Calculated properties

r2SCAN meta-GGA gives S on N's site with added H near the interface of SiO2 on the polar faces of GaN (Ga-face GaN(0001)/SiO2, interface no. 1, 3.9 Å on the GaN side) (remark: one site in one model; not checked against measurements) a H binding energy (positive if bound) relative to interstitial H 4.8 Å into GaN, Fermi level at the GaN VBM of -0.05 eV, a H binding energy, interstitial reference 4.8 Å into the GaN (positive = bound), EF at the GaN midgap of -0.05 eV and a hydrogen binding energy (> 0 if bound) relative to the interstitial 4.8 Å within GaN, EF at the CBM of GaN of 0.33 eV.